Simulation summary

* orthorhombic YSc2In2N5 (space group Immm, no. 71), +2% biaxial strain in the (100) plane: PBEsol maximum first-shell N–neighbour separation r_max 2.385 Å, ε⊥ (normal to the (100) plane) -0.989 %
* monoclinic InVN2Cl2 (space group Cm, no. 8), -2% biaxial strain in the (100) plane: PBE+D3(BJ) maximum first-shell N–neighbour separation r_max 2.123 Å, ε⊥ (normal to the (100) plane) 1.478 %
* Hf4CN3 (space group Cmmm): PBEsol maximum first-shell N–neighbour separation r_max 2.277 Å
* orthorhombic ZrTi4N5 (space group Immm, no. 71), +1% biaxial strain in the (001) plane: r2SCAN maximum first-shell N–neighbour separation r_max 2.229 Å, ε⊥ (normal to the (001) plane) -0.610 %
* monoclinic InGaAl2N4 (space group Pm, no. 6), +2.25% biaxial strain in the (010) plane: PBEsol maximum first-shell N–neighbour separation r_max 2.184 Å, ε⊥ (normal to the (010) plane) -1.376 %
* orthorhombic Sc4InN5 (space group Immm, no. 71), -1.2% uniaxial strain along [001]: r2SCAN maximum first-shell N–neighbour separation r_max 2.314 Å, mean transverse strain ε_trans 0.251 %
* monoclinic HfSnGeSi3N8 (space group Pm, no. 6), at 4.5 GPa: PBE maximum first-shell N–neighbour separation r_max 2.064 Å, ΔV/V -3.262 %
* ScInAl4N6 (space group Cm), -1.5% biaxial strain in the (010) plane: PBEsol maximum first-shell N–neighbour separation r_max 2.183 Å, ε⊥ (normal to the (010) plane) 1.321 %
* orthorhombic GaB3N2P2 (space group Amm2, no. 38), at 1.5 GPa: PBEsol maximum first-shell N–neighbour separation r_max 1.887 Å, ΔV/V -0.878 %
* monoclinic Sc4N3F3 (space group C2, no. 5), -1% uniaxial strain along [100]: PBEsol maximum first-shell N–neighbour separation r_max 2.274 Å, mean transverse strain ε_trans 0.470 %
* CuAlNBr (space group I212121), +0.8% biaxial strain in the (001) plane: PBEsol maximum first-shell N–neighbour separation r_max 1.918 Å, ε⊥ (normal to the (001) plane) -0.763 %
* monoclinic Si5GeN8 (space group Pm, no. 6), -1.5% uniaxial strain along [100]: PBEsol maximum first-shell N–neighbour separation r_max 1.840 Å, mean transverse strain ε_trans 0.437 %